Computed values

[r²SCAN+rVV10] CoCp2 adsorbed on hydroxylated bixbyite In2O3(111), with 3.4 bridging OH per nm², 0.56 intact molecules per nm² (remark: the gap nearly closes, so it's sensitive to the cell and method): shortest nonbonded C···In distance between adsorbate C and surface In = 3.02 Å, largest Co-C bond length change upon adsorption = -0.087 Å, largest Δr(C–C) upon adsorption = 0.028 Å